1. Re at a Σ = 11 (113)[1-10] symmetric tilt GB in body-centred cubic Mo, on the most open Mo site of the GB, 1 solute/0.99 nm²: r2SCAN meta-GGA (remark: this method missed its lab check) segregation energy from substitutional solution in bulk molybdenum (negative when the solute is bound) 0.28 eV